First-principles data

Task: estimate the a mean-field microkinetic model on r²SCAN+rVV10//rev-vdW-DF2 (worse than guessing on published processes) result for the thermal ALD cycle MoOCl₄ / purge / SiH(CH₃)₃ / purge for Mo on Mo(110) (doses: 10 Pa for 2 s then 100 Pa for 10 s, with 5 s purges) (remark: this model missed its lab check; some by-products' volatility is assumed; saturation is unsure, as dense layers rebuild the surface; no growth of Mo, with solid MoO2 favoured; that may be false, as this functional puts deposition too far uphill).
Answer: net Mo GPC at 100 °C 0.00 atoms/nm², net Mo GPC at 200 °C 0.00 atoms/nm² and net Mo GPC at 300 °C 0.00 atoms/nm²

Task: estimate the a mean-field microkinetic model on rev-vdW-DF2 (worse than guessing on published processes) result for thermal atomic layer deposition of MoSi₂ from MoBr₄ followed by SiH₃N(CH₃)₂ on the Si-terminated (112) surface of tetragonal MoSi₂ (doses: 10 Pa for 2 s then 100 Pa for 10 s, with 5 s purges) (remark: this model missed its lab check; growth from the precursor alone may be false; some by-products' volatility is assumed; saturation is unsure, as dense layers rebuild the surface; self-limited growth; the amount may depend on the film's assumed reach).
Answer: net Mo GPC at 300 °C 13 atoms/nm² and net Si GPC at 300 °C 27 atoms/nm²

Q: What does a mean-field microkinetic model on rev-vdW-DF2 (worse than guessing on published processes) give for Mo₃Si-on-Mo₃Si(110) thermal ALD (Si-terminated starting surface, MoBr₄ pulse then SiH₄ pulse) (doses: 10 Pa for 2 s then 100 Pa for 10 s, with 5 s purges) (remark: this model missed its lab check; growth from the precursor alone may be false; some by-products' volatility is assumed; self-limited growth, off the film's composition)?
A: The net Mo GPC at 100 °C is 5.6 atoms/nm², the net Si GPC at 100 °C is 11 atoms/nm², the net Mo GPC at 200 °C is 8.7 atoms/nm² and the net Si GPC at 200 °C is 18 atoms/nm².